DFT results

trigonal KCuOsBr6 (space group P312, trigonal)
functional: r2SCAN+rVV10
site moments (Cu): 0.32 μB
site moments (Os): 0.94 μB
site moments (Br): 0.06 μB

tetragonal CaCdFeF6 (space group P42nm, tetragonal)
functional: r2SCAN+U
site moments (Fe): 3.48 μB